Simulation summary

We ran r2SCAN ΔSCF on r2SCAN+rVV10 geometries on a Br atom (bonded to 3 Cu of the surface; one of 2 alike) of reacted GaBr3 (split into BrGa (on Cu) and 2 × Br (on Cu)) on clean Cu(111) surface (coverage = 1.14/nm2) (remark: not checked against measurements; other products may be lower) and found that its Br 3d5/2 binding energy shift relative to Br bonded to Ga in gas-phase GaBr$_{3}$ (work function of the adsorbate-free surface added) is -2.83 eV, its Br 3d5/2 BE shift, initial-state part (adsorbate-free surface WF added, reference: Br bonded to Ga in gas-phase GaBr$_{3}$) is 0.02 eV and its electronic relaxation part of the work-function-corrected bromine 3d5/2 XPS shift vs. Br attached to Ga in GaBr$_{3}$ vapour (Φ of the adsorbate-free surface added) is -2.85 eV.
We ran HSE06 ΔSCF on r2SCAN+rVV10 geometries on a Br atom (in Br3Ti; bonded to Ti; accepting an H bond from O) of the adsorbed product of the step O-H* + TiBr4 → O-TiBr3* + HBr on hydroxylated anatase TiO$_{2}$(001) surface (4.7 terminal OH/nm²) (coverage = 0.78/nm2) (remark: not checked against measurements; the real surface's full reconstruction is left out; the product may have lower forms) and found that its Br 3d5/2 BE shift (reference: Br attached to Ti in TiBr$_{4}$ vapor) is -1.42 eV.
We ran PBEsol ΔSCF on r2SCAN+rVV10 geometries on a Br atom (bonded to 3 Co of the surface; one of 3 alike) of reacted SiBr4 (split into BrSi (on Co) and 3 × Br (on Co)) on bare Co(0001) (coverage 1.19 per nm²) (remark: not checked against measurements; other products may be lower) and found that its Br 3d5/2 binding energy shift relative to Br bonded to Si in gas-phase SiBr$_{4}$ (work function of the adsorbate-free surface added) is -2.43 eV.
We ran r2SCAN ΔSCF on r2SCAN+rVV10 geometries on a Br atom (no bond to the surface; accepting 3 H bonds from O) of reacted HBr (split into Br (with no bond to the surface) and H (on O)) on Si(111) with OH chemisorbed on all top-layer Si atoms, one per atom (coverage = 0.87/nm2) (remark: not checked against measurements; an idealized termination; other products may be lower) and found that its Br 3d5/2 BE shift (reference: Br attached to H in HBr vapor) is -4.47 eV, its initial-state contribution to the Br 3d5/2 core-level shift relative to Br bonded to H in gas-phase HBr is -2.07 eV and its final-state contribution to the Br 3d5/2 core-level shift relative to Br bonded to H in gas-phase HBr is -2.40 eV.